First-principles data

crystal & system & functional & remark & total intrinsic atomic orbital charge on the outer waters [e] \\
\hline
[Ga(NH$_3$)$_6$]³⁺(aq) & octahedral, singlet & ωB97M-V/SMD//B3LYP-D4 with 12 explicit outer waters & - & 0.34 \\
aqueous [Co(C3H3NS)(H2O)5]²⁺ & octahedral, quartet, ligand bound by 1 ring N; ligand, in any protonation state: thiazole & ωB97M-V/SMD//B3LYP-D4 with 12 explicit outer waters & - & 0.53 \\
[Ge(HO$_2$)$_3$(OH)$_3$]2− in water & octahedral, singlet, ligand bound by 3 O, protonated at O ×3; ligand, in any protonation state: peroxide & ωB97M-V/SMD//B3LYP-D4 with 12 explicit outer waters & - & -0.59 \\
monoanion [VO$_2$Cl$_2$]⁻ in water solution & tetrahedral, singlet & ωB97M-V/SMD//B3LYP-D4 with 12 explicit outer waters & - & -0.19 \\
monoanion [SiF$_4$(OH)(H$_2$O)]⁻ in water solution & octahedral, singlet & ωB97M-V/SMD//B3LYP-D4 with 12 explicit outer waters & - & -0.05 \\
aqueous [VOCl2(OH)(H2O)2] & octahedral, singlet & ωB97M-V/SMD//B3LYP-D4 with 12 explicit outer waters & a species may have a lower form & 0.33 \\
aqueous [Ni(NH3)6]²⁺ & octahedral, triplet & ωB97M-V/SMD//B3LYP-D4 with 12 explicit outer waters & - & 0.22 \\
aqueous [Au(C2H8N2)(H2O)2]³⁺ & square planar, singlet, ligand bound by 2 amine N; ligand, in any protonation state: ethylenediamine & ωB97M-V/SMD//B3LYP-D4 with 12 explicit outer waters & - & 0.70 \\
aqueous [Cu(CH2N5)(OH)]⁻ & linear, singlet, ligand bound by 1 ring N; ligand, in any protonation state: 5-aminotetrazolate & ωB97M-V/SMD//B3LYP-D4 with 12 explicit outer waters & - & -0.39 \\
[Ag(NH$_2$OH)$_2$(H$_2$O)$_2$]⁺(aq) & seesaw, singlet, ligand bound by 2 amine N, protonated at O on N ×2; ligand, in any protonation state: hydroxylamine & ωB97M-V/SMD//B3LYP-D4 with 12 explicit outer waters & - & 0.07 \\
[Zr(CH$_4$N$_2$O)(OH)$_4$(H$_2$O)](aq) & octahedral, singlet, ligand bound by 1 carbonyl O; ligand, in any protonation state: urea & ωB97M-V/SMD//B3LYP-D4 with 12 explicit outer waters & - & -0.09 \\
aqueous [TiO(H2P2O7)(H2O)3] & octahedral, singlet, ligand bound by 2 phosphoryl O, protonated at phosphoryl O ×2; ligand, in any protonation state: pyrophosphate & ωB97M-V/SMD//B3LYP-D4 with 12 explicit outer waters & - & 0.19 \\